Task: estimate the r²SCAN with semicore states result for an O atom (bonded to 2 In and 1 Ga at 1.88 to 2.16 Å) in amorphous oxide with a metal composition of In:Ga:Zn = 2:3:1 (defect-free, quenched sample 4) (remark: such values missed their lab check; a learned potential made the glass).
Answer: ¹⁷O quadrupolar coupling constant C_Q 5.35 MHz

Q: What does LAK on r²SCAN geometries give for an O atom (bonded to 2 In and 2 Zn at 1.96 to 2.27 Å) in a-InZnO (In:Zn = 2:1) (defect-free, quenched sample 5) (remark: such values missed their lab check; a learned potential made the glass)?
A: The ¹⁷O quadrupolar coupling constant C_Q is -1.80 MHz.

Q: What does LAK on r²SCAN geometries give for an O atom (bonded to 4 In at 2.12 to 2.53 Å) in amorphous oxide with a metal composition of In:Ga:Zn = 2:1:2 (defect-free, quenched sample 7) (remark: such values missed their lab check; a learned potential made the glass)?
A: The ¹⁷O quadrupolar coupling constant C_Q is -3.48 MHz.

Q: What does r²SCAN with semicore states give for an O atom (bonded to 2 In and 2 Zn at 1.94 to 2.44 Å) in a-InZnO (In:Zn = 1:2) (defect-free, quenched sample 6) (remark: such values missed their lab check; a learned potential made the glass)?
A: The ¹⁷O quadrupolar coupling constant C_Q is 2.80 MHz.

Task: estimate the r²SCAN result for an O atom (bonded to 3 In and 1 Zn; 3.71 Å from the defect) at an O vacancy (charge +2; the missing O was bonded to 2 In, 1 Ga and 1 Zn; nearest metals In at 2.3 Å, In at 2.3 Å, Ga at 2.3 Å, Zn at 2.4 Å and Ga at 3.6 Å) in amorphous In-Ga-Zn oxide (In:Ga:Zn = 3:2:1) (remark: such values missed their lab check; a learned potential made the glass; includes a lasting rearrangement of the glass).
Answer: ¹⁷O quadrupolar coupling constant C_Q 4.20 MHz and electric field gradient asymmetry parameter 0.27

Q: What does HSE06 on r²SCAN geometries give for an O atom (bonded to 1 In, 1 Ga and 1 Zn; 3.74 Å from the defect) at an O vacancy (charge +2; the missing O was bonded to 2 Ga and 1 Zn; nearest metals Zn at 2.6 Å, Ga at 2.9 Å, Ga at 3.0 Å, Zn at 3.1 Å and Zn at 3.2 Å) in amorphous In-Ga-Zn oxide (In:Ga:Zn = 1:1:2) (remark: such values missed their lab check; a learned potential made the glass; includes a lasting rearrangement of the glass)?
A: The ¹⁷O quadrupolar coupling constant C_Q is 4.43 MHz.

Q: What does HSE06 on r²SCAN geometries give for an O atom (bonded to 1 Ga and 2 Zn; 3.34 Å from the defect) at interstitial H (charge -1; as H on metal; nearest metals Ga at 1.5 Å, Zn at 2.8 Å, Zn at 2.9 Å, Ga at 3.1 Å and Ga at 3.2 Å) in amorphous Ga-Zn oxide (Ga:Zn = 1:1) (remark: such values missed their lab check; a learned potential made the glass; usually not the lowest form at this charge; the sign means little, as η is near 1)?
A: The ¹⁷O quadrupolar coupling constant C_Q is 4.06 MHz.

Q: What does LAK on r²SCAN geometries give for an O atom (bonded to 2 In and 1 Ga; 3.34 Å from the defect) at interstitial H (charge +1; as a hydroxyl; nearest metals Ga at 2.3 Å, In at 2.4 Å, Ga at 2.6 Å, In at 3.0 Å and In at 3.4 Å) in a-InGaO (In:Ga = 2:1) (remark: such values missed their lab check; a learned potential made the glass)?
A: The ¹⁷O quadrupolar coupling constant C_Q is 4.32 MHz.